## K6MoBr12 (potassium molybdenum bromide) (R-3, #148)
r²SCAN+rVV10 results
average QTAIM charge of K: 0.85 e
average QTAIM charge of Mo: 1.84 e
average QTAIM charge of Br: -0.58 e

## BaPd2InSb (barium palladium indium antimonide) (P4/nmm, #129)
r²SCAN+rVV10 results
mean Bader basin volume V_Bader of Ba: 26.2 Å³
mean Bader basin volume V_Bader of Pd: 23.7 Å³
mean Bader basin volume V_Bader of In: 22.4 Å³
mean Bader basin volume V_Bader of Sb: 25.7 Å³